Computed values

CsSnSb (P3m1, #156), tellurium on the antimony site, 1 out of 9 by LDA (remark: doubtful) -> net spin moment of the cell 0.213 μB, largest spin moment on one atom 0.037 μB
In4AlP4Sb (Cm, #8), neutral indium vacancy defect (site 2 of 4), 30-atom simulation cell by LDA (remark: doubtful: the moment doesn't fit the electron count, so bands are partly filled on this k-mesh) -> net spin moment of the cell 0.803 μB, largest spin moment on one atom 0.248 μB
Sc4InGa3N8 (P3m1, #156), neutral gallium vacancy defect (site 2 of 3), 48-atom simulation cell by r²SCAN+D3(BJ) -> net spin moment of the cell 3 μB, largest spin moment on one atom 0.599 μB
OsCl4 (Cmmm), neutral Cl vacancy (2-fold site), 30-atom cell by r²SCAN-L -> net spin moment of the cell 1 μB, largest spin moment on one atom 2.002 μB
GaS (R-3m, #166), lithium on the sulfur site, 1 out of 14 by rSCAN -> net spin moment of the cell 1 μB, largest spin moment on one atom 0.081 μB
AgTaO3 (R-3c, #167), zirconium on the tantalum site, 1 out of 8 by TASK (remark: doubtful: the moment doesn't fit the electron count, so bands are partly filled on this k-mesh) -> net spin moment of the cell 0.563 μB, largest spin moment on one atom 0.042 μB
ScAgH4Cr2O10 (P-1, #2), neutral native hydrogen interstitial, 36-atom simulation cell by PBEsol+U -> net spin moment of the cell 0.999 μB
anatase (TiO2), gadolinium on the titanium site, 1 out of 10 by r²SCAN+SOC -> net spin moment of the cell 5.976 μB, largest spin moment on one atom 6.684 μB, largest orbital moment on one atom, in size 0.023 μB
LiUBO5 (P2_1/c, #14), neutral oxygen vacancy defect (site 2 of 5), 32-atom simulation cell by r2SCAN (remark: doubtful: the moment doesn't fit the electron count, so bands are partly filled on this k-mesh) -> net spin moment of the cell 1.215 μB, largest spin moment on one atom 1.483 μB
Bi4Ta2O11 (P-1, #2), hafnium on the tantalum site (site 1 of 2), 1 out of 4 by r2SCAN -> net spin moment of the cell 1 μB, largest spin moment on one atom 0.177 μB
Sc3InAl4N8 (Pm, #6), neutral aluminum vacancy defect (site 3 of 4), 48-atom simulation cell by r²SCAN+rVV10 -> net spin moment of the cell 3 μB, largest spin moment on one atom 0.568 μB
Ba2Sr7 (P-31m), neutral Sr vacancy (next to 6 Ba and 6 Sr), 27-atom cell by HSE12s (remark: doubtful) -> net spin moment of the cell 8 μB, largest spin moment on one atom 0.272 μB
Pt3Ni2CuAl6 (P2/m, #10), iron on the nickel site, 1 out of 4 by HSE06 (remark: doubtful) -> net spin moment of the cell 2.14 μB
Sr3CuPtO6 (C2/c), In substituting for Pt, 1 in 4 by r2SCAN (remark: not the ground state) -> net spin moment of the cell 3 μB, largest spin moment on one atom 0.584 μB
BaFe2B2O7 (R32, #155), sulfur on the oxygen site (2-fold site), 1 out of 28 by PBEsol (remark: not the ground state) -> net spin moment of the cell 40 μB, largest spin moment on one atom 3.704 μB
WMo2VTe8 (P3m1, #156), neutral native tellurium interstitial, 36-atom simulation cell by r²SCAN+rVV10 -> net spin moment of the cell 2.999 μB, largest spin moment on one atom 1.329 μB
Na3CrH6 (R-3, #148), cadmium on the chromium site, 1 out of 7 by optPBE-vdW -> net spin moment of the cell 17 μB, largest spin moment on one atom 2.831 μB
Na5CuO2Te (P4/mmm, #123), iodine on the tellurium site, 1 out of 4 by N12 -> net spin moment of the cell 0.926 μB, largest spin moment on one atom 0.027 μB
Zr3GeO8 (I-42m, #121), calcium on the zirconium site (8-fold site), 1 out of 6 by PBEsol -> net spin moment of the cell 2 μB, largest spin moment on one atom 0.187 μB
SnGeS2Se2 (P2_1/m, #11), indium on the tin site, 1 out of 4 by r²SCAN+rVV10 (remark: doubtful: the moment doesn't fit the electron count, so bands are partly filled on this k-mesh) -> net spin moment of the cell 0.778 μB, largest spin moment on one atom 0.196 μB
PbP2O6 (P2_1/c, #14), neutral interstitial hydrogen, 72-atom simulation cell by vdW-DF -> net spin moment of the cell 1 μB, largest spin moment on one atom 0.571 μB
CaNi4O8 (R-3m, #166), phosphorus on the oxygen site (site 2 of 2), dopant: P, 12.5% by TASK -> net spin moment of the cell 1.001 μB
LuVO4 (C2/c, #15), selenium on the vanadium site, 1 out of 4 by vdW-DF-cx -> net spin moment of the cell 0.999 μB, largest spin moment on one atom 0.221 μB
monoclinic InVO4 (C2/m, #12), hafnium on the indium site (site 2 of 2), 1 out of 4 by PBEsol -> net spin moment of the cell 1 μB, largest spin moment on one atom 0.242 μB
Na4AgI5 (R-3m), neutral Na vacancy (site 2 of 2), 30-atom cell by WC (remark: doubtful: the moment doesn't fit the electron count, so bands are partly filled on this k-mesh) -> net spin moment of the cell 0.769 μB, largest spin moment on one atom 0.112 μB
CuF3 (P6_322, #182), neutral fluorine vacancy defect, 24-atom simulation cell by r²SCAN+D3(BJ)-ATM (remark: doubtful: the cells may be in different spin or electronic states, so their differences needn't come from the stated change) -> net spin moment of the cell 3 μB
In2Se5 (I4/m, #87), neutral indium vacancy defect, 28-atom simulation cell by AM05 (remark: doubtful: the moment doesn't fit the electron count, so bands are partly filled on this k-mesh) -> net spin moment of the cell 2.657 μB, largest spin moment on one atom 0.170 μB
SrH12O6Cl2 (P321, #150), selenium on the chlorine site, 1 out of 4 by r2SCAN -> net spin moment of the cell 1 μB, largest spin moment on one atom 0.515 μB
tetragonal InTe, tin on the indium site (4-fold site), 1 out of 16 by r2SCAN (remark: doubtful) -> net spin moment of the cell 0.956 μB
BaOsTeO6 (P312), neutral Ba interstitial, 27-atom cell by MVS -> net spin moment of the cell 4 μB, largest spin moment on one atom 1.487 μB
Mg5CrSi6O18 (P-1, #2), mid pair by r²SCAN+rVV10 -> net spin moment of the cell 8 μB, largest spin moment on one atom 3.297 μB
CsRbCdHgSb2 (P3m1, #156), gallium on the mercury site, 1 out of 4 by PBEsol (remark: doubtful: the moment doesn't fit the electron count, so bands are partly filled on this k-mesh) -> net spin moment of the cell 0.550 μB, largest spin moment on one atom 0.073 μB